SrCu4Sn2 (I4/mcm, tetragonal), +1.2% biaxial strain parallel to (001)
functional: AM05
average DOS within approximately ±0.4 eV of the Fermi level: 0.299 states/eV per atom

Ga4Sb3As7 (R3, rhombohedral), at the lattice parameters of Ga4Al3As7
functional: MS0
average DOS within approximately ±0.4 eV of the Fermi level: 0.358 states/eV per atom